compound	space group	case	method	remark	result
triclinic Pb3MgS3Se	No. 1	-	TASK	-	calculated largest energy gap near the Fermi level 1.838 eV; calculated gap between the highest occupied and lowest unoccupied levels 1.838 eV
BaIr2GaSn	P4/nmm	-	r2SCAN	-	ΔH_f -0.5 eV atom⁻¹
trigonal Ti4Mg2CN	No. 164	-	PBEsol	without LO-TO splitting	highest optical phonon frequency at Γ 659 cm^-1
monoclinic MnAg2F6	No. 12	lead at the silver position, 1 of 6 replaced	HSE06	-	calculated gap between the highest occupied and lowest unoccupied levels 2.417 eV; net μ_spin per cell 10 Bohr magnetons; largest local spin magnetic moment μ_spin 3.464 Bohr magnetons